DFT-LDA gives BAlN₂ in P3m1, no. 156 a volume per atom of 8.0 Å^3/atom.

SevenNet-l3i5 (machine-learned potential) gives Ag2InAlO4 in P1 a volume per atom of 13.3 Å^3/atom.